Computed values

r2SCAN predicts that a (100) slab of Rb2Cu2TiS4 (P42/mcm) has a surface energy of 0.46 J m⁻².
r2SCAN predicts that the (11-22) surface of YbGa2N2 (P63/mmc) has a surface energy of 1.32 J m⁻².
r2SCAN gives the (301) surface of Bi12TiO20 (I23) a surface energy of 0.60 J m⁻².
r2SCAN+rVV10 gives a (10-17) slab of NaScS2 (R-3m) a surface energy of 0.69 J m⁻².